Si–N bond scission by aqueous HF/CH3COOH in the SiN_x model cluster SiF<sub>3</sub>-N(SiH<sub>3</sub>)<sub>2</sub>, associative route in 1 M pre-associated etchant with 3 extra explicit solvent waters, an alternative to the lowest-lying route located | ωB97M-V/C-PCM//B3LYP-D4 (remark: this method missed its lab check; ωB97M-V's Si-N barriers are far below those from measured etch rates) | Δ‡G at 25 °C (greatest increase from the reactants or any preceding local minimum) 40.1 kJ mol⁻¹
aqueous cleavage of the Si-O bond of Si(OH)3-OAl(OH)3⁻ (a cluster model of a silicate of Al) by OH⁻, 3 additional explicit water molecules, 1 M etchant, associative mechanism | LC-ωPBE-D3(BJ)/SMD//B3LYP-D4 (remark: this method missed its lab check; continuum solvation is poor at so high a charge; the metal has fewer neighbors than in many solids, so may react far more easily than its film; the metal may hold too few waters; forms with a further bridge, which can be much lower, were left out) | Δ‡G at 25 °C (greatest increase from the reactants or any preceding local minimum) 81.7 kJ mol⁻¹ | log10 of the reaction rate per bond in 1/s from the Eyring equation at 25 °C with 1 M etchant -1.5
aqueous cleavage of the Si-O bond of Si(OH)2-O in the ring Si(OH)2O(SiH2O)3 (a cluster model of SiO2) by acid hydrolysis with H3O⁺, 3 additional explicit water molecules, 1 M etchant, associative mechanism | LC-ωPBE-D3(BJ)/SMD//B3LYP-D4 (remark: this method missed its lab check; probably too high, as the hydronium must stay beside the bond) | Δ‡G at 25 °C (greatest increase from the reactants or any preceding local minimum) 87.8 kJ mol⁻¹ | log10 of the reaction rate per bond in 1/s from the Eyring equation at 25 °C with 1 M etchant -2.6
Si-Si bond cleavage in SiH<sub>2</sub>F-SiH<sub>3</sub> (a cluster model of silicon) by HF<sub>2</sub>⁻ in aqueous solution, 3 additional explicit water molecules, 1 M etchant, associative mechanism | PBE0-D3(BJ)/SMD//B3LYP-D4 (remark: this method missed its lab check) | Δ‡G at 25 °C (greatest increase from the reactants or any preceding local minimum) 70.5 kJ mol⁻¹ | log10 of the reaction rate per bond in 1/s from the Eyring equation at 25 °C with 1 M etchant 0.4
the aqueous cleavage of the Si-N bond of Si(OH)3-NHSiH3 (a cluster model of silicon nitride) by water, 3 further explicit waters, in pure water, an alternative to the lowest path found, associative path | DLPNO-CCSD(T)/CBS//B3LYP-D4 plus ωB97M-V/SMD solvation (remark: this method missed its lab check; ωB97M-V's Si-N barriers are far below those from measured etch rates) | Δ‡G at 25 °C (greatest increase from the reactants or any preceding local minimum) 102.4 kJ mol⁻¹
the aqueous cleavage of the Si-O bond of Si(OSi(OH)3)(OH)2-OSi(OH)3 (a cluster model of SiO2) by acid hydrolysis with H3O⁺, 3 further explicit waters, etchant at 1 mol/L, associative path | ωB97M-V/C-PCM//B3LYP-D4 (remark: this method missed its lab check; probably too high, as the hydronium must stay beside the bond) | Δ‡G at 25 °C (greatest increase from the reactants or any preceding local minimum) 77.9 kJ mol⁻¹ | log10 of the reaction rate per bond in 1/s from the Eyring equation at 25 °C with 1 M etchant -0.9
Si–O bond cleavage in Si(OSiH<sub>3</sub>)<sub>2</sub>(OH)-OSiH<sub>3</sub> (a cluster model of SiO<sub>2</sub>) by H<sub>3</sub>PO<sub>4</sub> in aqueous solution, associative alternative to the lowest reaction path identified, at 1 M etchant with 3 more explicit waters | r²SCAN-D4/SMD//B3LYP-D4 (remark: this method missed its lab check) | Δ‡G at 25 °C (greatest increase from the reactants or any preceding local minimum) 74.5 kJ mol⁻¹
rupture of the Si–N linkage upon NH<sub>2</sub>O⁻ attack on Si(NHSiH<sub>3</sub>)<sub>2</sub>(OH)–NHSiH<sub>3</sub> (a molecular model of silicon nitride) in aqueous media, 3 additional explicit water molecules, 1 M etchant, associative mechanism | ωB97M-V/SMD//B3LYP-D4 (remark: this method missed its lab check; ωB97M-V's Si-N barriers are far below those from measured etch rates) | Δ‡G at 25 °C (greatest increase from the reactants or any preceding local minimum) 48.9 kJ mol⁻¹ | log10 of the reaction rate per bond in 1/s from the Eyring equation at 25 °C with 1 M etchant 4.2 | Eyring log(k<sub>2</sub>/M⁻¹ s⁻¹) per bond at 25 °C and infinite dilution 7.0
aqueous cleavage of the Si-O bond of Si(OSiH3)2(CH3)-OSiH3 (a cluster model of a low-k organosilicate) by water (helped by F⁻), 3 additional explicit water molecules, 1 M etchant, associative mechanism | ωB97M-V/C-PCM//B3LYP-D4 (remark: this method missed its lab check) | Δ‡G at 25 °C (greatest increase from the reactants or any preceding local minimum) 97.4 kJ mol⁻¹ | log10 of the reaction rate per bond in 1/s from the Eyring equation at 25 °C with 1 M etchant -4.3
OH⁻ attack on a Ga(OH)<sub>2</sub>(H<sub>2</sub>O)-AsH<sub>2</sub> cluster representing GaAs with Ga–As bond rupture in aqueous medium, 2 further explicit waters, etchant at 1 mol/L, an alternative to the lowest path found, hydrolysis | LC-ωPBE-D3(BJ)/SMD//B3LYP-D4 (remark: this method missed its lab check; the metal has fewer neighbors than in many solids, so may react far more easily than its film; the metal may hold too few waters; ωB97M-V's barriers on metals are below measured ones) | Δ‡G at 25 °C (greatest increase from the reactants or any preceding local minimum) 103.9 kJ mol⁻¹
Ge–Sn bond cleavage in GeH<sub>3</sub>-SnH<sub>3</sub> (a cluster model of GeSn) by HF in aqueous solution, with 3 extra water molecules treated explicitly, 1 mol L⁻¹ etchant, direct pathway involving no adduct | r²SCAN-D4/SMD//B3LYP-D4 (remark: this method missed its lab check) | Δ‡G at 25 °C (greatest increase from the reactants or any preceding local minimum) 132.8 kJ mol⁻¹ | log10 of the reaction rate per bond in 1/s from the Eyring equation at 25 °C with 1 M etchant -10.5
splitting of the silicon–hydrogen bond of SiH(GeH<sub>3</sub>)<sub>2</sub>–H (a cluster mimicking SiGe) by solvent water, direct mechanism in pure water, no adduct, 3 extra explicit H2O | PBE0-D3(BJ)/SMD//B3LYP-D4 (remark: this method missed its lab check) | Δ‡G at 25 °C (greatest increase from the reactants or any preceding local minimum) 123.1 kJ mol⁻¹ | lg(k/s⁻¹) per bond from Eyring theory in pure H2O at 25 °C -8.8
the aqueous cleavage of the Ge-H bond of GeH(SiH3)2-H (a cluster model of SiGe) by water, 3 further explicit waters, in pure water, direct path with no adduct | ωB97M-V/C-PCM//B3LYP-D4 (remark: this method missed its lab check; ωB97M-V's barriers for Ge and SiGe are far above those from measured etch rates) | Δ‡G at 25 °C (greatest increase from the reactants or any preceding local minimum) 200.5 kJ mol⁻¹ | lg(k/s⁻¹) per bond from Eyring theory in pure H2O at 25 °C -22.3
aqueous cleavage of the Si-O bond of Si(SiH3)3-OH (a cluster model of silicon) by F⁻, 3 additional explicit water molecules, 1 M etchant, associative mechanism | ωB97M-V/SMD//B3LYP-D4 (remark: this method missed its lab check) | Δ‡G at 25 °C (greatest increase from the reactants or any preceding local minimum) 79.6 kJ mol⁻¹ | log10 of the reaction rate per bond in 1/s from the Eyring equation at 25 °C with 1 M etchant -1.1 | Eyring log(k<sub>2</sub>/M⁻¹ s⁻¹) per bond at 25 °C and infinite dilution -1.1
aqueous oxidation of the Si-C bond of Si(OH)3-CH2SiH3 (a cluster model of SiC or SiCO) by H2O2 with F⁻, extra explicit H2O: 3, etchant: 1 M and preassociated, oxidation: multistep | r²SCAN-D4/SMD//B3LYP-D4 (remark: this method missed its lab check) | Δ‡G at 25 °C (greatest increase from the reactants or any preceding local minimum) 106.5 kJ mol⁻¹ | log10 of the Eyring rate constant per bond (s⁻¹) at 25 °C and 1 M preassociated etchant -5.9
Ge(OSiH<sub>3</sub>)<sub>3</sub>-SiH<sub>3</sub> + H<sub>2</sub>O<sub>2</sub> reaction in water (Ge–Si bond oxidation, cluster model of SiGe under native oxide), multistep oxidation in 1 M etchant with 3 extra explicit solvent waters | ωB97M-V/SMD//B3LYP-D4 (remark: this method missed its lab check; ωB97M-V's barriers for Ge and SiGe are far above those from measured etch rates) | Δ‡G at 25 °C (greatest increase from the reactants or any preceding local minimum) 78.7 kJ mol⁻¹ | log10 of the reaction rate per bond in 1/s from the Eyring equation at 25 °C with 1 M etchant -1.0 | Eyring log(k<sub>2</sub>/M⁻¹ s⁻¹) per bond at 25 °C and infinite dilution -1.0
aqueous cleavage of the Hf-O bond of Hf(OH)3-OTi(OH)3 (a cluster model of doped or mixed HfO2) by acid hydrolysis with H3O⁺, hydrolysis in 1 M etchant with 3 extra explicit solvent waters | LC-ωPBE-D3(BJ)/SMD//B3LYP-D4 (remark: this method missed its lab check; the metal has fewer neighbors than in many solids, so may react far more easily than its film; the metal may hold too few waters; ωB97M-V's barriers on metals are below measured ones; forms with a further bridge, which can be much lower, were left out) | Δ‡G at 25 °C (greatest increase from the reactants or any preceding local minimum) 76.5 kJ mol⁻¹ | log10 of the reaction rate per bond in 1/s from the Eyring equation at 25 °C with 1 M etchant -0.6
the aqueous cleavage of the Si-Si bond of Si(OH)3-SiH3 (a cluster model of silicon) by HF2⁻, 6 further explicit waters, etchant at 1 mol/L, associative path | LC-ωPBE-D3(BJ)/SMD//B3LYP-D4 (remark: this method missed its lab check) | Δ‡G at 25 °C (greatest increase from the reactants or any preceding local minimum) 80.6 kJ mol⁻¹ | log10 of the reaction rate per bond in 1/s from the Eyring equation at 25 °C with 1 M etchant -1.3
the aqueous cleavage of the Si-N bond of Si(SiH3)(NH2)2-NHSiH3 (a cluster model of silicon-rich nitride) by H3PO4, 3 further explicit waters, etchant at 1 mol/L, an alternative to the lowest path found, associative path | LC-ωPBE-D3(BJ)/SMD//B3LYP-D4 (remark: this method missed its lab check; rough, as a constrained structure stands in for a saddle; ωB97M-V's Si-N barriers are far below those from measured etch rates) | Δ‡G at 25 °C (greatest increase from the reactants or any preceding local minimum) 65.5 kJ mol⁻¹
aqueous Si-N scission with the HF/H<sub>3</sub>O⁺ pair as the etchant (Si(OH)<sub>3</sub>-NHBH<sub>2</sub> cluster for SiBN), extra explicit H2O: 3, etchant: 1 mol/L, preassociated, mechanism: associative | r²SCAN-D4/SMD//B3LYP-D4 (remark: this method missed its lab check; ωB97M-V's Si-N barriers are far below those from measured etch rates) | Δ‡G at 25 °C (greatest increase from the reactants or any preceding local minimum) 57.6 kJ mol⁻¹ | log10 of the Eyring rate constant per bond (s⁻¹) at 25 °C and 1 M preassociated etchant 2.7
aqueous cleavage of the Si-O bond of Si(C2H5)(OH)2-OSiH3 (a cluster model of a low-k film or a silane's monolayer) by H3PO4, 3 additional explicit water molecules, 1 M etchant, associative mechanism | LC-ωPBE-D3(BJ)/SMD//B3LYP-D4 (remark: this method missed its lab check) | Δ‡G at 25 °C (greatest increase from the reactants or any preceding local minimum) 76.8 kJ mol⁻¹ | log10 of the reaction rate per bond in 1/s from the Eyring equation at 25 °C with 1 M etchant -0.7
the aqueous oxidation of the Si-As bond of SiH2(OH)-AsH2 (a cluster model of arsenic-doped silicon) by HO2⁻, 3 further explicit waters, etchant at 1 mol/L, multistep oxidation | r²SCAN-D4/SMD//B3LYP-D4 (remark: this method missed its lab check) | Δ‡G at 25 °C (greatest increase from the reactants or any preceding local minimum) 38.1 kJ mol⁻¹ | log10 of the reaction rate per bond in 1/s from the Eyring equation at 25 °C with 1 M etchant 6.1
the aqueous oxidation of the Ge-Ge bond of GeH(GeH3)F-GeH3 (a cluster model of germanium) by H2O2, 3 further explicit waters, etchant at 1 mol/L, an alternative to the lowest path found, one-step oxidation | LC-ωPBE-D3(BJ)/SMD//B3LYP-D4 (remark: this method missed its lab check; ωB97M-V's barriers for Ge and SiGe are far above those from measured etch rates) | Δ‡G at 25 °C (greatest increase from the reactants or any preceding local minimum) 158.1 kJ mol⁻¹
cleavage of the Si-O bond in the hydrogen silsesquioxane model cluster SiH<sub>2</sub>(OSiH<sub>3</sub>)-OSiH<sub>3</sub> by aqueous OH⁻, 3 additional explicit water molecules, 1 M etchant, associative mechanism | ωB97M-V/SMD//B3LYP-D4 (remark: this method missed its lab check) | Δ‡G at 25 °C (greatest increase from the reactants or any preceding local minimum) 40.1 kJ mol⁻¹ | log10 of the reaction rate per bond in 1/s from the Eyring equation at 25 °C with 1 M etchant 5.8 | Eyring log(k<sub>2</sub>/M⁻¹ s⁻¹) per bond at 25 °C and infinite dilution 5.8